Computed values

reduced-density amorphous InGaZnO₄ (ρ = 4.75 g cm⁻³), O atom (bonded to 2 Ga and 1 Zn; 3.48 Å from the defect) at interstitial H (charge +1; as a hydroxyl; nearest metals Ga at 2.4 Å, Zn at 2.5 Å, Zn at 2.7 Å, Zn at 2.7 Å and Zn at 3.2 Å) by LAK on r2SCAN geometries (remark: such values missed their lab check; a learned potential made the glass) => ¹⁷O NMR quadrupolar coupling parameter C_Q 4.46 MHz
bond-switch-generated a-SiO₂ of normal density, reaction Si-O + H2O → Si-OH + H-O of one molecule with one Si-O bond, at one 1.62 Å bond picked as typical, with the attacked Si bonded to 4 O, and the leaving O to 2 Si at an angle of 157° to the bond by rev-vdW-DF2 on r2SCAN+rVV10 geometries (remark: barely checked against measurements; the glass is a bond-switching model; probably about 0.2 eV too low, to judge by coupled cluster on molecules) => transition-state energy relative to the gas-phase molecule and pristine glass 1.56 eV, activation energy relative to the molecule's lowest-energy state next to the bond 1.83 eV